First-principles data

- O$_3$ adsorbed on α-cristobalite SiO$_2$(101) with 4.9 Si-CH$_3$ per nm², adsorbed without dissociation, 0.61/nm²: RPBE-D3//r2SCAN+rVV10 (remark: not checked against measurements; at best metastable, as a reacted form is lower in r2SCAN+rVV10) adsorption energy (negative if bound) -0.13 eV
- GaMe3 adsorbed on TiN(111), with a full layer of NH in the places of the next N, adsorbed without dissociation, 1.08/nm²: r2SCAN+rVV10 (remark: not checked against measurements; an idealized termination) adsorption energy (negative if bound) -0.61 eV
- H$_2$ on Mo(110) with one threefold-hollow O per two surface Mo atoms in a (2×1) arrangement, adsorbed without dissociation, 0.89/nm²: r2SCAN+rVV10 (remark: not checked against measurements) adsorption energy (negative if bound) -0.11 eV
- SiMe3(OH) adsorbed on amorphous Al2O3 with 7.2 OH per nm², adsorbed without dissociation, 0.90/nm²: rev-vdW-DF2//r2SCAN+rVV10 (remark: not checked against measurements; one small patch, and a learned potential made the glass; the surface is metastable, as it has a lower form) adsorption energy (negative if bound) -1.11 eV
- AlH2I adsorbed on Al-terminated γ-TiAl(110): rev-vdW-DF2 (remark: this method missed its lab check; a bond is so stretched that an adsorbate may be little more than its pieces) adsorption energy (negative if bound) -2.26 eV, formation energy (against Al(s), HI(g) and H2(g)) -2.32 eV
- SiClF$_3$/RhSi(011) (MnP-type, Si-terminated, axes b < a < c): rev-vdW-DF2 (remark: this method missed its lab check) adsorption energy (negative if bound) -0.30 eV, formation energy (against HF(g), SiH4(g), HCl(g) and H2(g)) -4.94 eV
- SiCl$_3$I* on Si-terminated TaSi$_2$(10$\bar{1}$2): rev-vdW-DF2 (remark: this method missed its lab check) adsorption energy (negative if bound) -0.49 eV, formation energy (against HCl(g), SiH4(g), HI(g) and H2(g)) -3.49 eV
- CO$_2$ adsorbed on the Ir(111) surface precovered with 3.9 × 10^14 C atoms/cm², cell cross-section 1.03 nm^2: optB88-vdW//rev-vdW-DF2 (remark: the same calculation in rev-vdW-DF2 missed its lab check on clean surfaces; the search may have missed a lower arrangement of the layer) adsorption energy (negative if bound) -0.26 eV, change in adsorption energy from the clean surface (positive if weaker) -0.03 eV
- H$_2$ adsorbed on the Ru(0001) surface precovered with 7.9 × 10^14 O atoms/cm², cell cross-section 1.02 nm^2: rev-vdW-DF2 (remark: this method missed its lab check on clean surfaces) adsorption energy (negative if bound) -0.33 eV
- CO adsorbed on Rh(111) with a precoverage of 4.0 CHC nm⁻², cell cross-section 1.01 nm^2: optB88-vdW//rev-vdW-DF2 (remark: the same calculation in rev-vdW-DF2 missed its lab check on clean surfaces; the surface itself rearranges) adsorption energy (negative if bound) -2.19 eV, change in adsorption energy from the clean surface (positive if weaker) -0.19 eV
- RuCp2 adsorbed on Al-terminated RuAl(100) precovered with 14.9 Al per nm², cell cross-section 1.61 nm^2: r2SCAN+rVV10//rev-vdW-DF2 (remark: the same calculation in rev-vdW-DF2 missed its lab check on clean surfaces; the layer is metastable) adsorption energy (negative if bound) -0.78 eV
- ZrCl4 adsorbed on a free monolayer of MoS2, coverage 0.72 per nm², intact: RPBE-D3//r2SCAN+rVV10 (remark: not checked against measurements) adsorption energy (negative if bound) -0.49 eV
- AlH(N(CH3)2)2 adsorbed on Al-terminated Al3Ta(110): rev-vdW-DF2 (remark: this method missed its lab check) adsorption energy (negative if bound) -3.03 eV, formation energy (against Al(s), CH4(g), NH3(g) and H2(g)) 0.62 eV
- AlHF$_2$* on Al/Co-terminated CoAl(110): RPBE//rev-vdW-DF2 (remark: the same calculation in rev-vdW-DF2 missed its lab check) adsorption energy (negative if bound) -2.07 eV, formation energy (against Al(s), HF(g) and H2(g)) -4.15 eV
- SiMe3(NMe2) adsorbed on bare rutile TiO2(110), adsorbed without dissociation, 0.87/nm²: HSE06-D3//r2SCAN+rVV10 (remark: not checked against measurements; depends on the slab's thickness) adsorption energy (negative if bound) -1.31 eV
- β-phase Si$_3$N$_4$(0001) with 6.0 OH and 6.0 NH per square nanometre and MoCl$_5$ adsorbed on it, adsorbed without dissociation, 0.67/nm²: r2SCAN+rVV10 (remark: not checked against measurements; the surface is metastable, as it has a lower form; a bond of the surface opens) adsorption energy (negative if bound) -1.49 eV
- dimethylaluminum chloride on Ge(100)(2×1) with one H on every dimer atom, adsorbed without dissociation, 0.78/nm²: rev-vdW-DF2//r2SCAN+rVV10 (remark: not checked against measurements; counts from the monomer, though the vapour can be largely dimers) adsorption energy (negative if bound) -0.60 eV
- SiH$_4$ adsorbate on dimerized Si$_{0.5}$Ge$_{0.5}$(100), 2×1 reconstruction, every dimer atom carrying exactly one Cl, adsorbed without dissociation, 0.82/nm²: r2SCAN+rVV10 (remark: not checked against measurements; one random arrangement of the alloy) adsorption energy (negative if bound) -0.14 eV
- pyrrole adsorbed on hydroxylated monoclinic HfO2(-111), with 2.3 terminal OH and 2.3 bridging OH per nm², adsorbed without dissociation, 0.76/nm²: RPBE-D3//r2SCAN+rVV10 (remark: not checked against measurements) adsorption energy (negative if bound) -0.92 eV
- CO adsorbate on the clean (110) surface of tantalum, adsorbed without dissociation, 0.81/nm²: rev-vdW-DF2 (remark: the same calculation in r2SCAN+rVV10 missed its lab check) adsorption energy (negative if bound) -2.90 eV
- atomic F adsorbed on GaN(10-10), with one F on each top Ga and one H on each top N, coverage 1.01 per nm²: rev-vdW-DF2//r2SCAN+rVV10 (remark: not checked against measurements; the program warned about an electronic state; a self-trapped state could be lower; the gap nearly closes, so it's sensitive to the cell and method) adsorption energy (negative if bound) -1.86 eV, adsorption energy (against half a free F2 molecule) -0.68 eV
- AlMe2(OiPr) adsorbed on hydroxylated hexagonal La2O3(0001), with 10.0 OH per nm², adsorbed without dissociation, 0.83/nm²: r2SCAN+rVV10 (remark: not checked against measurements; one of several forms of this termination; counts from the monomer, though the vapour can be largely dimers; the surface is metastable, as it has a lower form) adsorption energy (negative if bound) -2.96 eV
- HCOOH adsorbed on the Ni(111) surface: optB88-vdW//rev-vdW-DF2 (remark: the same calculation in rev-vdW-DF2 missed its lab check) adsorption energy (negative if bound) -0.71 eV, formation energy (against H2O(g), CH4(g) and H2(g)) 1.19 eV
- Al(CH$_3$)$_2$Cl adsorbed on the Al/Ni-terminated (110) surface of NiAl precovered with Al at 12.8 nm⁻², cell cross-section 0.94 nm^2: r2SCAN+rVV10//rev-vdW-DF2 (remark: the same calculation in rev-vdW-DF2 missed its lab check on clean surfaces) adsorption energy (negative if bound) -1.25 eV, change in adsorption energy from the clean surface (positive if weaker) 0.03 eV
- H$_2$ on Si(100)-(2×1) with each dimer atom capped by a single F, adsorbed without dissociation, 0.85/nm²: rev-vdW-DF2//r2SCAN+rVV10 (remark: not checked against measurements) adsorption energy (negative if bound) -0.07 eV
- iPrOH adsorbed on diamond(100)-(2×1), with one H on each dimer atom, adsorbed without dissociation, 0.99/nm²: ωB97M-V//r2SCAN+rVV10 (remark: not checked against measurements) adsorption energy (negative if bound) -0.36 eV
- H$_2$O on 1 ML H-capped 4H-SiC(0001) (one H atop each top Si), adsorbed without dissociation, 1.02/nm²: RPA+rSE@PBEsol//r2SCAN+rVV10 (remark: not checked against measurements) adsorption energy (negative if bound) -0.09 eV
- AlI$_3$* on Al/Ir-terminated IrAl(110): r2SCAN+rVV10//rev-vdW-DF2 (remark: the same calculation in rev-vdW-DF2 missed its lab check) adsorption energy (negative if bound) -3.60 eV, formation energy (against Al(s), HI(g) and H2(g)) -6.44 eV
- hexafluorobutadiene adsorbed on bare Pt(111), adsorbed without dissociation, 0.94/nm²: r2SCAN+rVV10 (remark: this method missed its lab check) adsorption energy (negative if bound) -3.53 eV
- atomic Cl adsorbed on Si-terminated CoSi2(111) precovered with 6.3 CH2CHCH2 per nm², 1.12 nm² cell: optB88-vdW//rev-vdW-DF2 (remark: the same calculation in rev-vdW-DF2 missed its lab check on clean surfaces; the surface itself rearranges; the layer rearranges into a higher form than its reference, and a lower one may exist; the search may have missed a lower arrangement of the layer) adsorption energy (negative if bound) -3.34 eV, change in adsorption energy from the clean surface (positive if weaker) -0.18 eV
- CO$_2$* on Si-terminated Mo$_3$Si(110): rev-vdW-DF2 (remark: this method missed its lab check) adsorption energy (negative if bound) -0.44 eV, formation energy (against H2O(g), CH4(g) and H2(g)) 1.54 eV
- MeCpH adsorbed on Al/Sc-terminated Al3Sc(111), MeCpH: 1-methylcyclopentadiene: optB88-vdW//rev-vdW-DF2 (remark: the same calculation in rev-vdW-DF2 missed its lab check) adsorption energy (negative if bound) -1.24 eV, formation energy (against CH4(g) and H2(g)) 5.20 eV